Computed values

With SevenNet-0 (machine-learned potential), we obtain for a cadmium atom occupying a copper lattice site (Cd_Cu) in manganese cobalt copper nitride (MnCo2CuN) (#10) (1 out of 6) a substitution energy of -0.1 eV.
With r²SCAN, we obtain for the (110) Sc2SbTe surface (#123) (5.8 Å thick layer) a density of states within about 0.2 eV of the Fermi level of 0.613 states/eV per atom.
Calculations on a neutral Ar interstitial in Rh2Cd5 (Pbam) (28-atom cell) with PBEsol yield a density of states within about 0.4 eV of the Fermi level of 0.375 states/eV per atom.
Calculations on a vanadium atom occupying an iron lattice site in intermetallic FePt3 (#123) (1 out of 8) with PBEsol yield a density of states within about 0.4 eV of the Fermi level of 0.955 states/eV per atom, a spin polarisation near the Fermi level of -4.32 %, a net spin moment of the cell of 4.811 μB and a largest spin moment on one atom of 3.315 μB.
Calculations on the (110) eta-Mn3N2 surface (5.9 Å thick layer) with HSEsol (remark: not the ground state; doubtful: it includes the strain energy of another functional's geometry) yield a surface energy of 0.8 J/m2.
With r2SCAN+rVV10, we obtain for a silver atom occupying a platinum lattice site (Ag_Pt) in delafossite PtCoO2 (1 out of 7) (remark: doubtful: the average over energy may be far from the value at the Fermi level itself, and can even change the other way) a density of states within about 0.4 eV of the Fermi level of 0.144 states/eV per atom.
Calculations on a neutral vacancy on the tungsten sublattice (V_W) in potassium tungsten sulfide (K3WS4) (#217) (32-atom host supercell, chemical potentials taken from the elemental phases) with r²SCAN yield a formation energy of 4.5 eV.
With SCAN, we obtain for a neutral In-on-Mg antisite in MgIn2GeO6 (R3) (40-atom cell, from the pure elements) (remark: doubtful: it includes the strain energy of another functional's geometry) a formation energy of 4.5 eV.
With r²SCAN, we obtain for intermetallic Au2Cu3InSn6 (#148) a density of states within about 0.4 eV of the Fermi level of 0.365 states/eV per atom.
With PBEsol, we obtain for intermetallic Ag5Sn (#12) (remark: doubtful: two programs disagree under PBEsol) a refractive index at 193 nm of 1.120.
With vdW-DF, we obtain for the (110) surface of yttrium aluminum oxide (YAlO3) (#26) (11.8 Å thick layer) a computed smallest direct gap of 4.006 eV.
Calculations on the (001) intermetallic Ca2Pd2Au3 surface (#12) (12.8 Å thick layer) with PET-OMat-S (machine-learned potential) yield a surface energy of 0.9 J/m2.
With N12, we obtain for SnSi7C2Ge6 (#44) a density of states within about 0.4 eV of the Fermi level of 0.185 states/eV per atom.
Calculations on a neutral aluminum-on-zinc antisite (Al_Zn) (next to 2 Al and 10 Zn) in intermetallic Zn7Al (#225) (32 atoms/cell) with LDA yield a density of states within about 0.4 eV of the Fermi level of 0.312 states/eV per atom.
Calculations on the (110) chalcopyrite CdSiP2 surface (18.0 Å thick layer) with HISS+SOC yield an ionization potential of 6.2 eV.
Calculations on the (100) surface of uranium copper antimonide (UCuSb2) (#129) (8.6 Å thick layer) with PBEsol yield a surface energy of 1.1 J/m2.